With r2SCAN+rVV10, we obtain for vacancy-ordered double perovskite Rb2SnBr6 in Fm-3m a formation enthalpy of -1.40 eV atom⁻¹. Experiment gives CrF2 (P21/c) a formation enthalpy of -778 kJ/mol (298 K). With r2SCAN+U+rVV10, we obtain for CrF2 in Pbca, orthorhombic a formation enthalpy of -2.69 eV atom⁻¹. With GGA-PBE, we obtain for V3B2C2 in R-3m, rhombohedral a formation enthalpy of -0.56 eV atom⁻¹. With r²SCAN, we obtain for KRuO3 in Pm-3m, cubic a formation enthalpy of -1.36 eV atom⁻¹. With r²SCAN, we obtain for SrLaRu4As4 in P4/mmm, tetragonal a formation enthalpy of -0.81 eV atom⁻¹. Calculations on Hf2IBr3 in Pmn21, orthorhombic with r2SCAN+rVV10 yield a formation enthalpy of -1.19 eV atom⁻¹. With r2SCAN+rVV10, we obtain for RbCuTiTe3 in P21/m a formation enthalpy of -0.81 eV atom⁻¹. With r2SCAN+rVV10, we obtain for Rb2In3Sb3Te in Cm, monoclinic a formation enthalpy of -0.48 eV atom⁻¹. With r2SCAN+rVV10, we obtain for BaSrI4 in P4/mmm, tetragonal a formation enthalpy of -1.97 eV atom⁻¹. With DFT-LDA, we obtain for Li2GeO3 in Cmc21, orthorhombic a formation enthalpy of -2.23 eV atom⁻¹. Calculations on YIrB in P42/mmc, tetragonal with GGA-PBE yield a formation enthalpy of -0.41 eV atom⁻¹. Calculations on Cs2AlH3 in P63mc, hexagonal with r²SCAN yield a formation enthalpy of -0.24 eV atom⁻¹. Calculations on LuNi4Au in F-43m, cubic with r²SCAN yield a formation enthalpy of -0.38 eV atom⁻¹. Calculations on Na2ZnS2 in Ibam, orthorhombic with GGA-PBE yield a formation enthalpy of -0.99 eV atom⁻¹. With GGA-PBE, we obtain for Ag3F13 in P1 a formation enthalpy of -0.72 eV atom⁻¹. With r2SCAN+D4, we obtain for SbPCl4F6 in P4/n, tetragonal a formation enthalpy of -1.88 eV atom⁻¹. Experimentally, Li4Pb (γ) has a formation enthalpy of -176 kJ/mol. With r²SCAN, we obtain for Li4Pb in R-3m, rhombohedral a formation enthalpy of -0.35 eV atom⁻¹. In the lab, Ca3Bi2 (P-3m1) shows a formation enthalpy of -448 kJ/mol, or -0.928 eV/atom (La2O3 type (D5_2), 298 K). With r2SCANh, we obtain for Ca3Bi2 in P-3m1 a formation enthalpy of -1.07 eV atom⁻¹. With r2SCAN+U, we obtain for Mo2O3 in Immm, orthorhombic a formation enthalpy of -1.84 eV atom⁻¹. Calculations on MnCrS2 in Pmc21 with r2SCAN+rVV10 yield a formation enthalpy of -0.85 eV atom⁻¹. Calculations on CaCu4In in F-43m with r²SCAN yield a formation enthalpy of -0.18 eV atom⁻¹. Calculations on LuBiCl6 in R-3, rhombohedral with r2SCAN+rVV10 yield a formation enthalpy of -1.90 eV atom⁻¹. With GGA-PBE, we obtain for Li7Rh2Ga in Imma, orthorhombic a formation enthalpy of -0.21 eV atom⁻¹. Calculations on KZnAs in P-6m2 with HSE yield a formation enthalpy of -0.54 eV atom⁻¹.